Calculated properties

Q: What does DFT-PBEsol give for SnPb₂Cd₂S₅ in R3m?
A: The C13 is 53.69 GPa, the C33 is 96.21 GPa, the C44 is 32.55 GPa, the polycrystalline Poisson's ratio ν (Hill average) is 0.327, the polycrystalline longitudinal sound velocity is 3.963 km/s and the transverse acoustic velocity vT in polycrystalline form is 2.009 km/s.

Q: What does DFT (LDA) give for TlYGeBr₆ in P312?
A: The C13 is 16.63 GPa, the C33 is 23.98 GPa, the C44 is 7.98 GPa, the polycrystalline Poisson's ratio ν (Hill average) is 0.376, the polycrystalline longitudinal sound velocity is 2.561 km/s and the transverse acoustic velocity vT in polycrystalline form is 1.141 km/s.

Q: What does optB86b-vdW give for Mg₂SrH₆ in P4/mmm?
A: The C13 is 30.94 GPa, the C33 is 82.49 GPa, the C44 is 16.72 GPa, the polycrystalline Poisson's ratio ν (Hill average) is 0.264, the polycrystalline longitudinal sound velocity is 6.054 km/s and the transverse acoustic velocity vT in polycrystalline form is 3.429 km/s.

Q: What does DFT-PBEsol give for PbNa₂GeCl₆ in R3?
A: The C13 is 14.65 GPa, the C33 is 25.92 GPa, the C44 is 8.71 GPa, the polycrystalline Poisson's ratio ν (Hill average) is 0.350, the polycrystalline longitudinal sound velocity is 2.820 km/s and the transverse acoustic velocity vT in polycrystalline form is 1.356 km/s.

Task: estimate the DFT-PBEsol result for CuRh₂Zr in P4/mmm.
Answer: C13 172.2 GPa, C33 292.5 GPa, C44 111.0 GPa, intraband plasma frequency ωp (isotropic average) 4.287 eV, ωp (basal plane) 4.554 eV and Drude plasma energy ħω_p along the c axis 3.693 eV

Task: estimate the DFT-HSE06 result for NiHfTi₂ in P4/mmm.
Answer: C13 97.19 GPa, C33 180.4 GPa, C44 59.02 GPa, polycrystalline Poisson's ratio ν (Hill average) 0.303, polycrystalline longitudinal sound velocity 5.038 km/s and transverse acoustic velocity vT in polycrystalline form 2.676 km/s

Task: estimate the DFT-PBEsol result for SnHf₂Mg in P4/mmm.
Answer: C13 74.47 GPa, C33 142.9 GPa, C44 79.75 GPa, polycrystalline Poisson's ratio ν (Hill average) 0.272, polycrystalline longitudinal sound velocity 4.105 km/s and transverse acoustic velocity vT in polycrystalline form 2.296 km/s

Task: estimate the DFT-PBEsol result for Ba₅Sb₂OS in P4/mmm.
Answer: C13 21.50 GPa, C33 74.86 GPa, C44 18.29 GPa, polycrystalline Poisson's ratio ν (Hill average) 0.260, polycrystalline longitudinal sound velocity 3.640 km/s and transverse acoustic velocity vT in polycrystalline form 2.073 km/s